SCAN predicts that Al3 Ga1 Sb4 [P$\bar{4}$m2] has a harmonic average of the effective mass of holes over crystal directions of 0.149 m₀.
DFT (LDA) predicts that As1 Li1 Zn1 [R$\bar{3}$m] has a harmonic average of the effective mass of holes over crystal directions of 0.173 m₀.
DFT-PBEsol predicts that Al6 As1 P2 Sb3 [P3m1] (remark: doubtful: the gap is so narrow that the bands may be inverted) has a harmonic average of the effective mass of holes over crystal directions of 0.267 m₀.
DFT (LDA) gives Br2 Hf1 Se2 [C2/m] (remark: doubtful) a harmonic average of the effective mass of holes over crystal directions of 1.467 m₀.
DFT-PBEsol gives Cd3Zn3SeTe5 [P3m1] (remark: doubtful: the gap is so narrow that the bands may be inverted) a harmonic average of the effective mass of holes over crystal directions of 0.163 m₀.
DFT (r2SCAN) gives Hg1 Pb4 S1 Te4 [R$\bar{3}$m] a harmonic average of the effective mass of holes over crystal directions of 0.640 m₀.
DFT-PBEsol gives Ge1 Mg2 N4 Si1 [Pc] a harmonic average of the effective mass of holes over crystal directions of 1.653 m₀, an isotropic shear modulus μ (Hill approximation) of 93.07 GPa, a polycrystalline Young's modulus (Hill) of 235.3 GPa, a highest phonon frequency at q = 0 for the cell used in the calculation of 874.2 cm-1, an enthalpy of mixing ΔH$_{mix}$ from the Pna21 end members MgSiN$_{2}$ and MgGeN$_{2}$ of 2.700 meV per atom and a Voigt-Reuss-Hill Poisson ratio ν$_{VRH}$ of 0.264.
TASK predicts that Ag1 Ga1 Mg2 Se4 [I$\bar{4}$2m] (remark: doubtful) has a harmonic average of the effective mass of holes over crystal directions of 0.921 m₀.
hybrid DFT (HSE06) predicts that Al1 Ba2 Nb1 O6 [Fm$\bar{3}$m] (remark: doubtful) has a harmonic average of the effective mass of holes over crystal directions of 1.201 m₀.
DFT (r2SCAN) predicts that Ag1 Cu1 Mg1 Se4 Si1 [I$\bar{4}$] has a harmonic average of the effective mass of holes over crystal directions of 0.429 m₀.
r²SCAN-L predicts that Cd1 Mg2 O6 Te1 [R3] (remark: doubtful) has a harmonic average of the effective mass of holes over crystal directions of 2.052 m₀.
DFT-PBEsol predicts that Br1 I1 O4 Pb2 Sb2 [Pm] has a harmonic average of the effective mass of holes over crystal directions of 1.154 m₀, a highest phonon frequency at q = 0 for the cell used in the calculation of 547.9 cm-1 and an enthalpy of mixing ΔH$_{mix}$ from the P21/m end members PbSbO$_{2}$I and PbSbO$_{2}$Br of 3.520 meV per atom.